B–O bond-breaking reaction between the borosilicate glass model cluster [B(OH)<sub>2</sub>F-OSiH<sub>3</sub>]⁻ and OH⁻ in aqueous medium, dissociative reaction path, 1 M etchant, 3 added explicit waters / LC-ωPBE-D3(BJ)/SMD//B3LYP-D4 (remark: this method missed its lab check; continuum solvation is poor at so high a charge) / Gibbs energy of the reactant complex relative to the separated reactants (25 °C) 38.0 kJ/mol / Gibbs energy of the first transition state relative to the separated reactants (B-O breaks, 25 °C) 86.2 kJ/mol / Gibbs energy of the intermediate relative to the separated reactants (with the bond broken and nothing in its place, 25 °C) 49.4 kJ/mol / Gibbs energy of the second transition state relative to the separated reactants (B-O forms and 2 H transfers, 25 °C) 90.8 kJ/mol / Gibbs energy of the product complex relative to the separated reactants (25 °C) 13.3 kJ/mol
aqueous TaO(OH)<sub>2</sub>-OTaO(OH)<sub>2</sub> + HF reaction (Ta–O cleavage, Ta<sub>2</sub>O<sub>5</sub> cluster model), 3 additional explicit H₂O, etchant at 1 mol L⁻¹, path starting with binding of the new group at the metal center / r²SCAN-D4/SMD//B3LYP-D4 (remark: this method missed its lab check; includes the metal's uptake of water; the metal may hold too few waters; forms with a further bridge, which can be much lower, were left out) / Gibbs energy of the reactant complex relative to the separated reactants (25 °C) -46.3 kJ/mol / Gibbs energy of the first transition state relative to the separated reactants (Ta-F forms, 25 °C) -27.4 kJ/mol / Gibbs energy of the first intermediate relative to the separated reactants (with the bond whole and a new group other than water on the metal, 25 °C) -127.3 kJ/mol / Gibbs energy of the second transition state relative to the separated reactants (2 H transfers, 25 °C) -62.4 kJ/mol / Gibbs energy of the second intermediate relative to the separated reactants (with the bond whole and a new group other than water on the metal, 25 °C) -98.7 kJ/mol / Gibbs energy of the third transition state relative to the separated reactants (Ta-O breaks, 25 °C) -35.0 kJ/mol
the aqueous cleavage of the Zn-O bond of Zn(OH)(H2O)2-OIn(OH)2(H2O) (a cluster model of an oxide of In, Ga, Zn or Sn, such as IGZO or ITO) by F⁻, 3 further explicit waters, etchant at 1 mol/L, a path on which the metal first binds the new group / PBE0-D3(BJ)/SMD//B3LYP-D4 (remark: this method missed its lab check; includes the metal's uptake of water; the metal may hold too few waters; forms with a further bridge, which can be much lower, were left out) / Gibbs energy of the reactant complex relative to the separated reactants (25 °C) 6.3 kJ/mol / Gibbs energy of the first transition state relative to the separated reactants (Zn-F forms, 25 °C) 27.3 kJ/mol / Gibbs energy of the intermediate relative to the separated reactants (with the bond whole and a new group other than water on the metal, 25 °C) -3.8 kJ/mol / Gibbs energy of the second transition state relative to the separated reactants (Zn-O breaks, 25 °C) 30.6 kJ/mol / Gibbs energy of the product complex relative to the separated reactants (25 °C) 12.7 kJ/mol
aqueous cleavage of the Si-O bond of Si(CH3)3-OSi(OH)3 (a cluster model of a silylated oxide or low-k film) by water (helped by acetic acid), adduct-free direct pathway, 1 M etchant, 3 added explicit waters / PBE0-D3(BJ)/SMD//B3LYP-D4 (remark: this method missed its lab check) / Gibbs energy of the reactant complex relative to the separated reactants (25 °C) 4.8 kJ/mol / Gibbs energy of the transition state relative to the separated reactants (Si-O forms, Si-O breaks and H transfer, 25 °C) 91.1 kJ/mol / Gibbs energy of the product complex relative to the separated reactants (25 °C) 21.0 kJ/mol
cleavage of the Si–Si bond in the Si cluster model Si(OH)<sub>3</sub>-SiH<sub>3</sub> by aqueous OH⁻, extra explicit waters: 3, etchant: 1 M, mechanism: associative / DLPNO-CCSD(T)/CBS//B3LYP-D4 plus ωB97M-V/SMD solvation (remark: this method missed its lab check) / Gibbs energy of the reactant complex relative to the separated reactants (25 °C) -14.2 kJ/mol / Gibbs energy of the first transition state relative to the separated reactants (Si-O forms and H transfer, 25 °C) 37.2 kJ/mol / Gibbs energy of the first intermediate relative to the separated reactants (adduct, 25 °C) 13.7 kJ/mol / Gibbs energy of the second transition state relative to the separated reactants (Si-Si breaks, 25 °C) 20.6 kJ/mol / Gibbs energy of the second intermediate relative to the separated reactants (with the bond broken and a new group on the center, 25 °C) -18.5 kJ/mol / Gibbs energy of the third transition state relative to the separated reactants (H transfer, 25 °C) -11.1 kJ/mol
breaking of the Ge-Si bond in a cluster model of SiGe, Ge(SiH<sub>3</sub>)(OH)<sub>2</sub>-SiH<sub>3</sub>, on reaction with NH<sub>2</sub>O⁻ in the aqueous phase, extra explicit waters: 3, etchant: 1 M, mechanism: associative / ωB97M-V/C-PCM//B3LYP-D4 (remark: this method missed its lab check) / Gibbs energy of the reactant complex relative to the separated reactants (25 °C) -14.7 kJ/mol / Gibbs energy of the first transition state relative to the separated reactants (Ge-O forms and H transfer, 25 °C) 16.4 kJ/mol / Gibbs energy of the first intermediate relative to the separated reactants (adduct, 25 °C) -1.3 kJ/mol / Gibbs energy of the second transition state relative to the separated reactants (Ge-Si breaks, 25 °C) 62.9 kJ/mol / Gibbs energy of the second intermediate relative to the separated reactants (with the bond broken and a new group on the center, 25 °C) 52.1 kJ/mol / Gibbs energy of the third transition state relative to the separated reactants (H transfer, 25 °C) 55.3 kJ/mol
aqueous-phase hydrolysis of the Si-O linkage by H<sub>3</sub>O⁺ in the Si(OH)<sub>3</sub>-OSi(OH)<sub>3</sub> cluster representing SiO<sub>2</sub>, extra explicit waters: 2, etchant: 1 M, mechanism: associative / LC-ωPBE-D3(BJ)/SMD//B3LYP-D4 (remark: this method missed its lab check; probably too high, as the hydronium must stay beside the bond) / Gibbs energy of the reactant complex relative to the separated reactants (25 °C) 21.3 kJ/mol / Gibbs energy of the intermediate relative to the separated reactants (adduct, 25 °C) 81.7 kJ/mol / Gibbs energy of the second transition state relative to the separated reactants (Si-O breaks and H transfer, 25 °C) 86.8 kJ/mol / Gibbs energy of the product complex relative to the separated reactants (25 °C) 42.7 kJ/mol
the aqueous cleavage of the B-N bond of B(OH)2-NHSiH3 (a cluster model of SiBN) by water (helped by H3PO4), 3 further explicit waters, etchant at 1 mol/L, associative path / PBE0-D3(BJ)/SMD//B3LYP-D4 (remark: this method missed its lab check) / Gibbs energy of the reactant complex relative to the separated reactants (25 °C) 17.5 kJ/mol / Gibbs energy of the first transition state relative to the separated reactants (B-O forms, 25 °C) 59.8 kJ/mol / Gibbs energy of the first intermediate relative to the separated reactants (adduct, 25 °C) 22.2 kJ/mol / Gibbs energy of the second intermediate relative to the separated reactants (adduct, 25 °C) 11.8 kJ/mol / Gibbs energy of the third transition state relative to the separated reactants (B-N breaks, 25 °C) 26.0 kJ/mol / Gibbs energy of the product complex relative to the separated reactants (25 °C) -25.1 kJ/mol